Simulation summary

We ran DFT-r2SCAN on a (110) slab of MnSn<sub>2</sub> (I4/mcm) and found that its surface formation energy is 0.68 J/m2.
We ran DFT-r2SCAN on the (110) surface of Fe5Pt (Cmmm) and found that its surface formation energy is 2.45 J/m2.
When a (105) slab of CaNi<sub>2</sub>Ge<sub>2</sub> (I4/mmm) (spin-paired calculation) is calculated with DFT-PBEsol, the surface formation energy is 1.23 J/m2.
We ran DFT-r2SCAN on the (101) surface of LiEr4Ge4 (Pnma) and found that its surface formation energy is 1.25 J/m2.
When a (10-17) slab of 9R Li (R-3m) is calculated with r²SCAN+rVV10, the surface formation energy is 0.55 J/m2.
We ran DFT-r2SCAN on a (01-18) slab of Mg<sub>3</sub>Rh<sub>4</sub>Sb (R-3m) and found that its surface formation energy is 1.66 J/m2.
We ran DFT-r2SCAN on a (10-12) slab of Ca<sub>2</sub>YSe<sub>3</sub> (P-3m1) and found that its surface formation energy is 0.50 J/m2.
When the (0001) surface of Hf2Te3 (P63/mmc) is calculated with r²SCAN+rVV10, the surface formation energy is 0.17 J/m2.
When the GaTcRu2(331) surface (#225) is calculated with DFT-r2SCAN, the surface formation energy is 2.48 J/m2.
We ran DFT-r2SCAN on a (001) slab of BaNdGaO<sub>4</sub> (I4mm) and found that its surface formation energy is 0.87 J/m2.
We ran DFT-r2SCAN on a (101) slab of B<sub>2</sub>AsP (I-42d) (remark: may be polar) and found that its surface formation energy is 1.99 J/m2.
We ran DFT-r2SCAN on a (211) slab of Ca<sub>2</sub>PbGe<sub>2</sub> (P4/mbm) and found that its surface formation energy is 0.67 J/m2.
When a (201) slab of ordered Ta<sub>0.25</sub>Nb<sub>0.75</sub>C (Cmmm) is calculated with DFT-r2SCAN, the surface formation energy is 1.60 J/m2.
When a (201) slab of L10 FePt (P4/mmm) is calculated with DFT-r2SCAN, the surface formation energy is 2.16 J/m2.
We ran DFT-r2SCAN on a (230) slab of BeAl<sub>2</sub>SiN<sub>4</sub> (Pc) (remark: may be polar) and found that its surface formation energy is 2.34 J/m2.
We ran r²SCAN+rVV10 on the (311) surface of BiOS (Cmce) (remark: perhaps lowered by a distortion) and found that its surface formation energy is 0.58 J/m2.